Calculated properties

Q: What does harmonic transition-state theory on RPBE//rev-vdW-DF2 give for the elementary step NH$_3$* + Cl* ⟶ NH$_2$* + HCl* on Cl-precovered Mo(110) at 8.9 Cl per nm² (cell cross-section 1.12 nm^2) (remark: the layer rearranges into a higher form than its reference, and a lower one may exist; the barrier may be too high, as the path starts above the reactants' lowest state)?
A: The log10 of the forward rate constant in s⁻¹ at 200 °C, per site at unit coverages is 6.4, the log10 of the forward rate constant in s⁻¹ at 300 °C, per site at unit coverages is 7.6 and the log10 of the forward rate constant in s⁻¹ at 400 °C, per site at unit coverages is 8.5.

Q: What does harmonic transition-state theory on RPBE//rev-vdW-DF2 give for the surface reaction CH$_3$CH$_2$C(O)CHCHCHCH* + O* ⟶ CH$_3$CHC(O)CHCHCHCH* + OH* on the Rh(111) slab (remark: the barrier may be too low, as DFT didn't follow the whole path)?
A: The log10 of the forward rate constant in s⁻¹ at 200 °C, per site at unit coverages is 4.0, the log10 of the forward rate constant in s⁻¹ at 300 °C, per site at unit coverages is 5.5, the log10 of the forward rate constant in s⁻¹ at 400 °C, per site at unit coverages is 6.6 and the common logarithm of the rate constant of the back reaction in s⁻¹ per site, at 300 °C and unit coverages is 7.0.

Q: What does harmonic transition-state theory on RPBE//rev-vdW-DF2 give for the reaction RuO(PhEt)* → Ru(PhEt)* + O* on Ru(10-11) (PhEt: ethylbenzene)?
A: The log10 k$_{fwd}$ (s⁻¹) at 200 °C is 13.0, the log10 k$_{fwd}$ (s⁻¹) at 300 °C is 13.1, the log10 k$_{fwd}$ (s⁻¹) at 400 °C is 13.1 and the common logarithm of the rate constant of the back reaction in s⁻¹ per site, at 300 °C and unit coverages is 4.7.

Task: estimate the harmonic transition-state theory on optB88-vdW//rev-vdW-DF2 result for the reaction SiH2N(C(CH3)(NCH3))(CH3)* → SiHN(C(CH3)(NCH3))(CH3)* + H* on Ir(111) (remark: the same calculation in rev-vdW-DF2 missed its lab check on barriers; the saddle is mainly another motion than the bond's breaking).
Answer: log10 k$_{fwd}$ (s⁻¹) at 200 °C 12.6, log10 k$_{fwd}$ (s⁻¹) at 300 °C 12.6, log10 k$_{fwd}$ (s⁻¹) at 400 °C 12.7 and common logarithm of the rate constant of the back reaction in s⁻¹ per site, at 300 °C and unit coverages 4.8